First-principles data

| compound | symmetry | method | remark | atomic volume [A^3/atom] |
|---|---|---|---|---|
| monoclinic Ge2SiC | Cm | PBEsol | - | 16.0 |
| orthorhombic TiNb7N8 (titanium niobium nitride) | Pmmm | PET-OMAD-S (machine-learned potential) | - | 10.4 |
| orthorhombic Ca2TiSnO6 (calcium titanium tin oxide) | Amm2 | rigid-ion Morse (force field) | doubtful | 12.2 |
| orthorhombic CrTeMoO9 | Amm2 | PBE | - | 13.8 |
| rhombohedral NaLiBi2O6 (sodium lithium bismuth oxide) | R3 | MACE-MPA-0 (machine-learned potential) | - | 13.1 |
| GeInSbSe4 | I-4m2 | PET-OMat-S (machine-learned potential) | - | 26.4 |
| rhombohedral ScGaP2 (scandium gallium phosphide) | R-3m | PBEsol | - | 17.5 |
| trigonal GaAl2P3 (gallium aluminum phosphide) | P3m1 | SevenNet-0+D3(BJ) (machine-learned potential) | - | 20.2 |